Simulation summary

Task: estimate the r²SCAN result for ErBe13 intermetallic (Fm-3c, No. 226).
Answer: plasma frequency 4.2 eV, rms Fermi velocity √⟨v_F²⟩ 0.61 ×10⁶ m/s, total density of states at E_F (spin up + spin down) 0.17 per eV per atom, electron–phonon coupling constant λ 0.32, transport electron-phonon coupling constant 0.32 and phonon energy ħω where cumulative λ_tr(ω) reaches λ_tr/2 60 meV

Task: estimate the r²SCAN result for RbScS2 (rubidium scandium sulfide) (R-3m, No. 166) (at 600 K).
Answer: median phonon mean free path for heat conduction 7.2 nm, median heat-carrier speed 2.9 km s⁻¹ and median relaxation time of heat-carrying phonons 3.1 ps

Task: estimate the r²SCAN result for SrBi4S7 (Cm).
Answer: n for E ∥ (θ = 45° from z, φ = 0° from x) 2.900, n for E ∥ (θ = 45° from z, φ = 180° from x) 3.188 and refractive index n_b (E ∥ b) 3.318

Task: estimate the r2SCAN+U result for orthorhombic GdMn2O5 (at 300 K).
Answer: frequency below which phonons contribute 50% of κ_L in 100 nm grains 85 cm^-1 and frequency below which phonons contribute 90% of κ_L in 100 nm grains 278 cm^-1